DFT results

Calculations on the (10-10) surface plane of ScAlN2 [No. 166] (3.5 Å thick film) with hybrid DFT (HSE06) yield a computed band gap of 2.52 eV.
Calculations on Ni3Sn-type Mg3Cd with PBEsol+D3(BJ) (remark: doubtful) yield a density of states within about 0.4 eV of the Fermi level of 0.330 states/eV per atom.